Simulation summary

Stillinger-Weber (force field) predicts that Hg4SSeTe2 in Pm has a lowest optical phonon at the zone centre (negative if imaginary) of 38.13 cm⁻¹.

r²SCAN gives antifluorite CMg2 a lowest optical phonon at the zone centre (negative if imaginary) of 383.2 cm⁻¹.

PBE+D3(BJ) gives trigonal PtS2 in P-3m1 ((0001) plane strained biaxially by +1.6%) a lowest optical phonon at the zone centre (negative if imaginary) of 286.0 cm⁻¹.

PBE gives monoclinic CNa2O3 in C2/m ((010)-plane biaxial strain: +3%, cell clamped out of plane) a lowest optical phonon at the zone centre (negative if imaginary) of -90.11 cm⁻¹, a mean electronic relative permittivity of 2.286 and a long-wavelength refractive index (mean over directions) of 1.512. In experiments on unstrained CNa2O3 (C2/m), the refractive index is 1.535 (powder).